Crystal, System, Theory, Remark, Segregation-induced change in GB specific resistance [fΩ m²], RA [fΩ m²], Mean electron reflection probability [%], Areal Landauer conductance [×10¹⁵ S/m²]
hcp Ru (10-12)[1-210] symmetrical tilt grain boundary containing W, "substituting for Ru, 5.84 solute atoms per nm²", LAK + Landauer transport, the same calculation in r2SCAN missed its lab check on pure metals' clean boundaries; may not be converged, 0.009, 0.560, 49.4, 0.8833